Computed values

At the r2SCAN+rVV10 level, an N atom (in C6H18N3Ti; bonded to 2 C and Ti, and to Y of the surface; one of 2 alike) of the adsorbed product of the step O-H* + Ti(NMe2)4 → O-Ti(NMe2)3* + HNMe2 on hydroxylated (111)-oriented slab of bixbyite Y2O3 with 3.1 bridged OH groups per nm² (coverage 0.52 per nm²) (remark: the product may have lower forms) shows a N-C bond distance of 1.47 Å, a N-Ti bond distance of 1.99 Å, a N(adsorbate)-Y(surface) bond distance of 2.68 Å and a perpendicular height above the outermost heavy atom of the adsorbate-free substrate of 1.3 Å.

At the PBE0-D3(BJ)//ωB97X-D3(BJ) level, the gas-phase channel e⁻ + MoCl5·C4H8O → MoCl4·C4H8O + Cl⁺ + 2 e⁻ (thf: tetrahydrofuran) (remark: not checked against measurements) shows a thermodynamic threshold (T = 0 K) of 14.80 eV.

According to HSE06 on r2SCAN geometries, an O atom (bonded to 4 In; to 3 In without the defect; 2.74 Å from the defect) at an O vacancy with one H 2.5 Å away (charge -1; as H on metal; the missing O was bonded to 2 In and 1 Ga; the metals nearest to the vacant site are In at 1.4 Å, Ga at 1.6 Å, In at 2.2 Å, In at 3.2 Å and In at 3.5 Å) in a-In–Ga–Zn–O with cation ratio In:Ga:Zn = 10:1:1 (remark: such values missed their lab check; a learned potential made the glass; metals trap two of the electrons, and in HSE06 such forms are almost never as stable as charge +1) has an electric quadrupole coupling constant C_Q of the O-17 nucleus of 1.85 MHz.

According to r2SCAN on HSE06 geometries, the In–Be complex (In_Ga–Be_Ga) in beta-gallium(III) oxide (charge 0, spin 1/2, on the Ga site with 4 O at a mean 1.84 Å and the Ga site with 6 O at a mean 2.00 Å, about C1 symmetry, nucleus: In with 6 O at 2.06 to 2.22 Å, part of the defect, 2.22 Å from the atom with the most spin) (remark: the isotropic part lacks core polarization) has a Fermi contact hyperfine parameter a of ¹¹⁵In of -80.4 MHz and a ¹¹⁵In anisotropic HF coupling A_aniso (A∥ = A_iso + 2A_aniso) of -2.93 MHz.